At the HSE level, O-vacancy defect near the interface of an amorphous SiO2 film on amorphous InGaZnO4 (model #2) (1.7 Å deep in a-SiO2, measured from interface 1) (remark: one site in one model; includes a wider rearrangement of the stack; this method missed its lab check) shows a transition level above valence band of amorphous InGaZnO4 (+2/0) of 2.25 eV.